First-principles data

Compound	Symmetry	System	Theory	Result
carbon diselenide	R-3c	-	B3LYP	calculated bandgap 3.35 eV
ordered Ga0.4Al0.6P	Cm	using the Ga2Al3As5 cell parameters	PBEsol	min. optical phonon freq. at Γ (imag. as negative) 93.71 cm-1; average high-frequency dielectric constant 9.802; long-wavelength index of refraction (isotropic average) 3.131
ordered Cd0.5Mg0.5S0.75Se0.25	R3m	-	LDA	effective mass of electrons 0.17 m0
AgInGa4S4Se4	P-42m	[110], [001] shear strain component = +0.75%	HSE06	average nearest-neighbour interatomic distance 2.400 Å; minimum first-shell coordination distance d_min of In 2.475 Å; maximum distance from In to its first-shell neighbors 2.478 Å